Simulation summary

Task: estimate the rVV10 result for monoclinic Sn$_{2}$HfSe$_{6}$ in C2/m.
Answer: volume 26.8 Å³/atom

Q: What does DFT (r2SCAN) give for tetragonal Fe$_{8}$B$_{3}$C in P422?
A: The lowest optical phonon at the zone centre (negative if imaginary) is -249.7 cm⁻¹.

Q: What does DFT (PBEsol) give for cubic AlCuNiIr in F$\bar{4}$3m (remark: without LO-TO splitting)?
A: The top optical phonon is 324 cm-1.

Q: What does DFT (PBEsol) give for trigonal IrCsSe$_{2}$ in P$\bar{3}$m1 (on the lattice of CsIrS2) (remark: doubtful)?
A: The mean electronic relative permittivity is 11.28 and the long-wavelength refractive index (mean over directions) is 3.358.

Q: What does DFT-LDA give for Pb2SnSTeSe in Imm2?
A: The volume is 27.4 Å³/atom.

Q: What does DFT (r2SCAN) give for trigonal Zn$_{2}$Ag$_{2}$Sr$_{3}$P$_{4}$ in P$\bar{3}$m1 (remark: without LO-TO splitting)?
A: The top optical phonon is 297 cm-1.

Q: What does MACE-MPA-0 (machine-learned potential) give for monoclinic ordered Sr$_{0.25}$Ca$_{0.75}$Ge in Cm?
A: The bulk modulus is 43 GPa.

Q: What does optB88-vdW give for tetragonal SnCu$_{4}$ in I4/m (-0.8% biaxial strain in the (001) plane)?
A: The density of states within about 0.2 eV of the Fermi level is 0.263 states/eV per atom, the energy relative to the unstrained cell is 0.295 meV/atom and the mean in-plane stress, positive in tension is -0.758 GPa.

Task: estimate the DFT (PBEsol) result for trigonal PbRbSbCl$_{6}$ in P312 (at 1 GPa) (remark: without LO-TO splitting).
Answer: top optical phonon 248 cm-1

Q: What does DFT (PBEsol) give for cubic Rb$_{3}$TeF in Pm$\bar{3}$m (+2% biaxial strain in the (001) plane)?
A: The volume is 33.8 Å³/atom.

Task: estimate the optB88-vdW result for SiGe3S6Se2 in P1 (remark: doubtful: it relaxed to a cell whose proportions differ from the given one's by over 8%).
Answer: hole mass (harmonic mean over directions) 1.453 m_e

Task: estimate the rMS-RPBEl result for rhombohedral InTe in R$\bar{3}$m (remark: doubtful: it includes the strain energy of another functional's geometry).
Answer: energy of formation -0.34 eV/atom
Measurements on InTe (I4/mcm) find a formation enthalpy of -17.2 kcal/mol (298 K).

Q: What does SevenNet-l3i5 (machine-learned potential) give for KRhF6 in R-3?
A: The energy of formation is -1.89 eV/atom.

Task: estimate the PBEsol+DMFT result for hexagonal Ni$_{3}$ScB$_{2}$ in P6/mmm.
Answer: largest lasting moment of a d shell in the paramagnet 0.056 μB, largest instantaneous moment of a d shell 1.052 μB and mass enhancement of the quasiparticles 1.169

Task: estimate the PET-MAD-S 1.6 (machine-learned potential) result for orthorhombic NbGaO$_{4}$ in Pnc2.
Answer: bulk modulus 194 GPa

Task: estimate the Stillinger-Weber (force field) result for orthorhombic Hg$_{6}$SeTe$_{5}$ in Pmm2.
Answer: volume 32.7 Å³/atom

Task: estimate the revTPSS result for tetragonal CuRuZr$_{4}$ in P4/mmm.
Answer: density of states within about 0.2 eV of the Fermi level 0.725 states/eV per atom

Q: What does DFT-LDA give for orthorhombic Al$_{3}$Cu$_{2}$Ir in Cmmm?
A: The density of states within about 0.2 eV of the Fermi level is 0.243 states/eV per atom.

Q: What does WC give for monoclinic HfTl$_{2}$Br$_{6}$ in C2/m?
A: The theoretical band gap is 2.87 eV.

Q: What does DFT (PBEsol) give for tetragonal CuAu$_{4}$Ni in P4/mmm?
A: The elastic constant C33 is 189.6 GPa, the elastic constant C44 is 68.98 GPa, the Poisson's ratio (Hill average) is 0.404, the longitudinal speed of sound in a polycrystal is 3.678 km/s, the transverse speed of sound in a polycrystal is 1.475 km/s and the elastic Debye temperature is 201.8 K.

Q: What does DFT (PBEsol) give for rhombohedral AlCdAsS in R3m?
A: The bulk modulus is 67 GPa.

Q: What does DFT (PBEsol) give for rhombohedral CaB$_{2}$HfO$_{6}$ in R$\bar{3}$c?
A: The elastic Debye temperature is 458.6 K.

Task: estimate the DFT (PBEsol) result for orthorhombic ZnAg$_{2}$SiS$_{4}$ in Pmn2$_{1}$ (-2% biaxial strain in the (001) plane).
Answer: static permittivity 9.2

Q: What does r²SCAN+rVV10+SOC give for Ca3SeTe2 in Immm (remark: doubtful)?
A: The mean electron mass is 0.37 m_e.